Computed values

- coherently strained In0.5Al0.5As on In0.5Ga0.5As(001), model's 40 As atoms bonded to two Ga and two In in the In0.5Ga0.5As in a stack: PBEsol on HSE06 geometries (remark: atoms' shifts narrowly missed their lab check; one small model of the interface; the alloy is an ordered stand-in) mean initial-state As 3d binding energy shift relative to the average in the In0.5Ga0.5As interior 0.00 eV, minimum As 3d binding-energy shift in the initial-state approximation, referenced to the mean line inside the In0.5Ga0.5As 0.00 eV, maximum arsenic 3d binding-energy shift neglecting final-state relaxation, relative to the In0.5Ga0.5As-interior mean 0.00 eV